DFT results

According to hybrid DFT (HSE06), Cu₁₆Cd₇SnSi₈S₃₂ in Cm, No. 8 has a formation energy of -0.6 eV per atom.

At the r²SCAN+U level, CaV₂O₄ in Fddd, No. 70 shows a formation energy of -2.7 eV per atom.

According to r²SCAN+rVV10, Mg2Ag5Sn in P4/mmm has a formation energy of -0.1 eV per atom.

According to DFT (r2SCAN), Ba6HfO8 in Fm-3m has a formation energy of -3.0 eV per atom.

At the DFT (r2SCAN) level, Ra₂HoBiO₆ in Fm3̄m, No. 225 shows a formation energy of -2.6 eV per atom.

At the r²SCANh level, La₁₂Ag₃MgGe₄S₂₈ in P3, No. 143 shows a formation energy of -1.8 eV per atom.

At the DFT (r2SCAN) level, FePt2Cu in P4/mmm shows a formation energy of -0.3 eV per atom.

According to r²SCAN+rVV10, BiCuS in Pnma has a formation energy of -0.2 eV per atom.

According to DFT (r2SCAN), W₂₄Mo₇Ge in Fm3̄m, No. 225 has a formation energy of 0.0 eV per atom.

At the r²SCAN+rVV10 level, La₈P₄S₃ in C2/m, No. 12 shows a formation energy of -2.0 eV per atom.

At the DFT (r2SCAN) level, ZrNbSb in Pnma, No. 62 shows a formation energy of -0.6 eV per atom.

At the DFT (PBEsol) level, Zr5Sb4 in P63/mcm shows a formation energy of -0.8 eV per atom.

According to r²SCANh, TiBe8Sn7As16 in I-4 has a formation energy of -0.3 eV per atom.

At the DFT (r2SCAN) level, VIr₂Al₈ in C2/m, No. 12 shows a formation energy of -0.5 eV per atom.

According to r²SCAN+rVV10, Sr₃Au₁₁ in Immm, No. 71 has a formation energy of -0.5 eV per atom.

According to DFT (r2SCAN), Si₆₄C in Cmm2, No. 35 has a formation energy of 0.1 eV per atom.

According to DFT (r2SCAN), Sc6Ir5Zn in Immm has a formation energy of -1.0 eV per atom.

According to DFT (r2SCAN), MgTi₂O₄ in R3m, No. 160 has a formation energy of -3.1 eV per atom.

At the r²SCAN+rVV10 level, BaSr2Y2Cu2PtO10 in Cm shows a formation energy of -2.5 eV per atom.

At the HSEsol level, PbHg₇Zn₂₄Se₃₂ in Cm, No. 8 shows a formation energy of -0.7 eV per atom.

According to r²SCAN+rVV10, BaHg₂Bi in Fm3̄m, No. 225 has a formation energy of -0.6 eV per atom.

According to DFT (r2SCAN), In3S4 in I-43m has a formation energy of -0.7 eV per atom.

At the r²SCAN+rVV10 level, Ag₂CdSnTe₄ in I4̄2m, No. 121 shows a formation energy of -0.2 eV per atom.

According to r²SCAN+U, Na₂CoGeO₄ in Pc, No. 7 has a formation energy of -1.8 eV per atom.

According to r²SCAN+rVV10, Na₃LiTeO₅ in P1̄, No. 2 has a formation energy of -1.8 eV per atom.

According to DFT (r2SCAN), LaMoO₄ in P2₁/c, No. 14 has a formation energy of -2.8 eV per atom.

At the DFT (r2SCAN) level, CaFe₅As₃ in P2₁/m, No. 11 shows a formation energy of -0.3 eV per atom.

According to r²SCAN+rVV10, AgSb in Pmma has a formation energy of 0.1 eV per atom.

According to r²SCAN+D4, Pt3VC32S16F48 in P-1 has a formation energy of -1.1 eV per atom.

At the DFT (r2SCAN) level, Ho2O3 in P-3m1 shows a formation energy of -3.9 eV per atom. In the lab, Ho2O3 (C-type, Ia-3) shows a formation enthalpy of -1880.7 kJ/mol (298 K).

According to r²SCAN+rVV10, NiAs-type ScTe has a formation energy of -1.4 eV per atom.

According to r²SCAN+rVV10, Na₂CdSe₂ in Ibam, No. 72 has a formation energy of -1.0 eV per atom.